Calculated properties

1. hexagonal zinc telluride (space group P6_3mc, #186), (11-20) biaxial strain, ε = -1.5%: PBEsol+D3 hole mass (harmonic mean over directions) 0.223 m_e, energy relative to the unstrained cell 3.435 meV/atom, mean in-plane stress, positive in tension -1.287 GPa; vs experiment: unstrained ZnTe (phase not stated): hole mass 0.6 m_e (300 K, zincblende and wurtzite not distinguished)